[r2SCAN+U] AcFe3(BO3)4 (R32, #155): ⟨q_Bader⟩(Fe) = 2.02 e, ⟨q_Bader⟩(Ac) = 2.37 e, ⟨q_Bader⟩(B) = 2.42 e, ⟨q_Bader⟩(O) = -1.51 e
[HSE06] Mg2Be3(PO4)3(OH)·6H2O (P63, #173): theoretical band gap Eg = 7.43 eV
[r2SCAN shifted to the HSE06 gap] RbSb2(PO4)(SO4)2 (P-1, #2): direct absorption onset at α = 1 μm⁻¹ = 5.65 eV, theoretical E_onset − Eg = 0.06 eV, direct absorption onset at α = 10 μm⁻¹ = 5.70 eV, α at 589 nm (direct transitions only) = 0.00 per μm, limiting efficiency of a 0.5-micrometre-thick solar cell based on the direct absorption spectrum = 0.0 %
[r2SCAN] Ba3Pt3Sn (Cmcm, #63): average Bader volume of Ba = 27.8 Å3, average Bader volume of Pt = 29.3 Å3, average Bader volume of Sn = 29.0 Å3
[r2SCAN+U] Ni3Ti2Te3O16 (Cm, #8): me* along b = 0.47 m_e, me* at 8° from the (100) plane normal = 0.89 m_e, electron effective mass in a direction tilted 8 degrees from the c axis = 1.5 m_e
[r2SCAN+rVV10] CsRbCu2S2 (P21/m, #11): ΔE(VB1–VB2) = 0.01 eV
[HSE06] MgSbS2Cl (C2/m): theoretical band gap Eg = 2.75 eV
[r2SCAN] NbPS (Immm, #71): optical reflectivity R at 450 nm = 45 %, optical reflectivity R at 550 nm = 44 %, optical reflectivity R at 633 nm = 42 %, optical reflectivity R at 650 nm = 41 %
[r2SCAN] CuScSnSe3 (Pnma, #62): number of electrons in occupied 3d states per Cu atom = 9.7, VBM-referenced center of mass of the occupied Cu 3d partial DOS = -1.99 eV, number of electrons in occupied 3d states per Sc atom = 1.7, number of electrons in occupied 5s states per Sn atom = 1.9, VBM-referenced center of mass of the occupied Sn 5s partial DOS = -5.69 eV, number of electrons in occupied 5p states per Sn atom = 1.7
[r2SCAN] Hf2MnFe5B2 (P4/mbm, #127): magnetization = 1.00 T, spin polarization P at the Fermi energy = -65 %
[r2SCAN+rVV10] C30H38N4O6S2 (P-1, #2): effective electron mass in the a direction = 2.5 m_e, electron effective mass at 2° from the normal to the ac plane = 39 m_e
[r2SCAN+rVV10] rhombohedral Bi2Te3 (R-3m, #166): VBM-referenced center of mass of the occupied Te 5p partial DOS = -2.27 eV
[r2SCAN] LaNiSi (P-6m2, #187): C_abs/V of a small sphere in water (400–700 nm) = 23 μm²/μm³, C_abs/V of a small sphere in water (700–1350 nm) = 5.0 μm²/μm³
[r2SCAN] La3Rh9GeB2 (P-3m1): CIELAB lightness L* = 78, a* value = 0.00, CIE b* = 4, chroma C* = 4
[HSE06] SrHfBi2 (R-3m, #166): theoretical band gap with SOC = 0.00 eV
[r2SCAN+rVV10] Li3Tl2I5 (C2/m, #12): volume = 33.3 A^3/atom
[r2SCAN] MgWIr2 (P4/mmm, #123): real part of the dielectric function at 633 nm = -1.9, Im(ε) at 633 nm = 30
[r2SCAN+rVV10] ThTl4Po4 (C2/m, #12): theoretical minimum vertical gap between the valence and conduction bands = 1.14 eV, theoretical band gap with SOC = 0.51 eV
[r2SCAN+rVV10] AgPb2US5 (Cmc21, #36): hole effective mass along [100] = 1.3 m_e, m*h,∥c = 1.4 m_e, hole eff. mass (b direction) = 13 m_e
[HSE06] pyrochlore Bi2Ti2O7: theoretical band gap Eg = 3.90 eV; vs measured: band gap = 3.0 eV
[r2SCAN] Hf4Zn3Ga (Pmm2, #25): formation enthalpy = -0.31 eV atom⁻¹
[r2SCAN+rVV10] cubic CsHgCl3 (Pm-3m): ⟨q_Bader⟩(Cs) = 0.89 e, ⟨q_Bader⟩(Hg) = 0.96 e, ⟨q_Bader⟩(Cl) = -0.62 e
[r2SCAN] ordered HfGe0.5Si0.5 (Amm2, #38): formation enthalpy = -0.75 eV atom⁻¹
[r2SCAN+rVV10] Cs3As2Br6Cl3 (P-3m1): ΔE(VB1–VB2) = 0.74 eV